Computed values

When a single molybdenum adatom on the (111) surface of iridium with quarter-monolayer sulfur coverage is calculated with r2SCAN+rVV10 (remark: the added element's arrangement is assumed), the shortest adatom–Ir bond length at the saddle point of the hop with the lowest activation energy is 2.33 Å, the vertical distance above the clean surface's outermost atom at the saddle of the minimum-barrier hop is 0.27 Å, the net Bader charge at the saddle point of the lowest-energy hopping path is 0.94 e and the Hirshfeld spin moment (absolute value) of the diffusing adatom at the top of the lowest hopping barrier is 1.56 μB.